Simulation summary

reaction Ru(cymene)(tmm)* → Ru(CH2C(CH)CH2)(cymene)* + H* on Ru(0001) precovered with 1.9 tmm per nm², 1.59 nm² cell, cymene: p-cymene, tmm: trimethylenemethane
functional: harmonic transition-state theory on r2SCAN+rVV10//rev-vdW-DF2
remark: the same calculation in rev-vdW-DF2 missed its lab check on clean surfaces' barriers; the barrier may be too low, as DFT didn't follow the whole path; may be too fast, as any rise to the separated fragments isn't counted
log10 of the forward rate constant in s⁻¹ (200 °C): 11.7
log10 of the forward rate constant in s⁻¹ (300 °C): 11.7
log10 of the forward rate constant in s⁻¹ (400 °C): 11.7

hfac(ads) + O(ads) → CF3C(O)CC(CF3)O(ads) + OH(ads) on Rh(100), hfac: hexafluoroacetylacetonate
functional: harmonic transition-state theory on r2SCAN+rVV10//rev-vdW-DF2
remark: the same calculation in rev-vdW-DF2 missed its lab check on barriers; the barrier may be too low, as DFT didn't follow the whole path
log10 of the forward rate constant in s⁻¹ (200 °C, per site at unit coverages): 0.2
log10 of the forward rate constant in s⁻¹ (300 °C, per site at unit coverages): 2.3
log10 of the forward rate constant in s⁻¹ (400 °C, per site at unit coverages): 3.9
log10 of the backward rate constant in s⁻¹ (300 °C, per site at unit coverages): -0.8

elementary step Al(CH3)3* → Al(CH3)2* + CH3* on Mo(321) in the presence of 7.2 preadsorbed CH3 per nm², 1.11 nm² cell
functional: harmonic transition-state theory on r2SCAN+rVV10//rev-vdW-DF2
remark: the same calculation in rev-vdW-DF2 missed its lab check on clean surfaces' barriers; it may split as it lands; the saddle has no imaginary mode on a rigid slab; the layer rearranges into a higher form than its reference, and a lower one may exist; the search may have missed a lower arrangement of the layer; may be too fast, as any rise to the separated fragments isn't counted
log10 of the forward rate constant in s⁻¹ (200 °C): 1.9
log10 of the forward rate constant in s⁻¹ (300 °C): 3.2
log10 of the forward rate constant in s⁻¹ (400 °C): 4.1

H2O* → OH* + H* on EtCp-precovered Ir(211) (1.6 EtCp/nm²), 1.82 nm² cell
functional: harmonic transition-state theory on rev-vdW-DF2
remark: this method missed its lab check on clean surfaces' barriers
log10 of the forward rate constant in s⁻¹ (200 °C): 9.0
log10 of the forward rate constant in s⁻¹ (300 °C): 9.7
log10 of the forward rate constant in s⁻¹ (400 °C): 10.1
log10 of the backward rate constant in s⁻¹ (300 °C, per site at unit coverages): 3.0